Computed values

Calculations on sodium mercury vanadium oxide (NaHgVO₄) [Cmcm, No. 63] with r2SCAN+rVV10 yield a formation energy with respect to competing phases of 6 meV per atom. With DFT (r2SCAN), we obtain for NaTaO₂F₂ [Pnc2, No. 30] a formation energy with respect to competing phases of 46 meV per atom.